Simulation summary

r2SCAN gives the (11-20) Be3B2O3N2 surface in R3m a VBM depth below vacuum of 5.24 eV.
r2SCAN predicts that the (130) surface of Ba2BiO2(PO4) in Cmc21 has a VBM depth below vacuum of 4.67 eV.
r2SCAN+rVV10 gives the (001) LiCa2IBr2ClF surface in P-1 a VBM depth below vacuum of 7.22 eV.
r2SCAN predicts that the (010) Zn18Ga3Al20As19S20 surface in Cm has a VBM depth below vacuum of 4.59 eV.
r2SCAN+rVV10 gives the (001) surface of H2SiCO in Pnma a VBM depth below vacuum of 5.38 eV.
r2SCAN gives the (10-14) La2GaAlO6 surface in R-3 a VBM depth below vacuum of 6.40 eV.
r2SCAN+rVV10 gives the (001) BaSr3Te2Se2 surface in P4/nmm a VBM depth below vacuum of 3.81 eV.
r2SCAN predicts that the (100) rock-salt PbSe surface has a VBM depth below vacuum of 4.61 eV.
r2SCAN+rVV10 predicts that the (310) Ba4LaSbSe4 surface in I4/m has a VBM depth below vacuum of 3.49 eV.
r2SCAN+U+rVV10 gives the (100) Sr3CuO2(O2)2 surface in P2_1/c a VBM depth below vacuum of 4.56 eV.
r2SCAN gives the (01-12) delafossite CuCrO2 surface a VBM depth below vacuum of 4.72 eV.
r2SCAN+rVV10 predicts that the (100) Sn3O4 surface in P2_1/c has a VBM depth below vacuum of 5.31 eV.
r2SCAN+rVV10 gives the (010) BaRh2Se4 surface in Pmmn a VBM depth below vacuum of 1.90 eV.
r2SCAN gives the (100) surface of ScHfVSiO8 in I-4m2 a VBM depth below vacuum of 7.49 eV.
r2SCAN+rVV10 gives the (11-20) CsAuTe surface in R-3 a VBM depth below vacuum of 3.99 eV.
r2SCAN+rVV10 predicts that the (10-10) beta-YSF surface has a VBM depth below vacuum of 6.50 eV.
r2SCAN predicts that the (110) surface of CdZnO2 in I-42d has a VBM depth below vacuum of 5.82 eV.
r2SCAN+rVV10 predicts that the (010) K2MgSe2 surface in Ibam has a VBM depth below vacuum of 4.11 eV.
PBEsol gives the (100) surface of HgRhSiO4(OH) in Pnma a VBM depth below vacuum of 5.63 eV.
r2SCAN gives the (001) Hg3ZnS4 surface in I-42m a VBM depth below vacuum of 5.77 eV.
r2SCAN+U+rVV10 gives the (001) surface of BaLa2NiO5 in P-421m a VBM depth below vacuum of 1.35 eV.
r2SCAN gives the (100) AgInGeS4 surface in I-4 a VBM depth below vacuum of 6.54 eV.
r2SCAN gives the (10-1) La5Al3Ge3O18 surface in P-1 a VBM depth below vacuum of 6.75 eV.
r2SCAN+rVV10 predicts that the (001) surface of Pb2(BF4)F3 in P-1 has a VBM depth below vacuum of 8.95 eV.